Calculated properties

crystal, symmetry, method, remark, result
Bi₂MoO₆, #61, DFT (r2SCAN), -, number of electrons in occupied 2p states per O atom 4.9; centre of gravity of the occupied O 2p states with respect to the top of the valence band -2.49 eV
Y₂CuZn, #123, DFT (r2SCAN), -, heat of formation -0.3 eV atom⁻¹
AgIrF₇, #62, DFT (r2SCAN), -, "electron effective mass mn* (density of states) 0.92 m₀; electron effective density of states (Nc) at 300 K 2.2e+19 per cm³; energy distance to the next-lowest conduction band with the same spin orientation 0.24 eV; effective mass of a hole (m*h) 4.3 m₀; m*_DOS,h 9.0 m₀; effective density of states in the valence band at 300 K 6.7e+20 per cm³"
Ti₃Co₄In, #166, DFT (r2SCAN), -, optical reflectivity R at 450 nm 55 %; optical reflectivity R at 550 nm 54 %; optical reflectivity R at 633 nm 55 %; optical reflectivity R at 650 nm 55 %
Cs₄SbBr, #15, r2SCAN+rVV10, -, heat of formation -1.0 eV atom⁻¹
TaVMo₂, #123, DFT (r2SCAN), -, Fermi-level density of states g(EF) in the presence of SOC 0.61 per eV per atom
huntite-type erbium iron borate, #155, hybrid DFT (HSE06), 4f levels left out, calculated electronic band gap 3.8 eV
YZrCu₄Si₄, #123, DFT (r2SCAN), -, average imaginary part of the interband relative permittivity (800–2500 nm) 30
Mg₂PdAg, #123, DFT (r2SCAN), -, "abs. cross section per particle volume (small sphere in water, 400–700 nm) 28 μm²/μm³; abs. cross section per particle volume (small sphere in water, 700–1350 nm) 1.0 μm²/μm³"
Ba₂SrF₆, #71, DFT (r2SCAN), -, "electron effective mass mn* (density of states) 0.52 m₀; electron effective density of states (Nc) at 300 K 9.4e+18 per cm³; energy separation to the next conduction band 0.70 eV; effective mass of a hole (m*h) 8.3 m₀; m*_DOS,h 18 m₀; effective density of states in the valence band at 300 K 1.8e+21 per cm³"
chloroaniline, #14, DFT (r2SCAN), -, r2SCAN band gap without spin-orbit coupling 4.00 eV
Cs4RbCl5, Immm, r2SCAN+rVV10, -, "electron effective mass mn* (density of states) 0.42 m₀; electron effective density of states (Nc) at 300 K 6.8e+18 per cm³; energy separation to the next conduction band 0.49 eV; effective mass of a hole (m*h) 6.1 m₀; m*_DOS,h 21 m₀; effective density of states in the valence band at 300 K 2.5e+21 per cm³"